DFT results

[r2SCAN meta-GGA] L21 Rh₂CuSn, (110) surface plane, 6.5 Å thick film: workfunction = 4.76 eV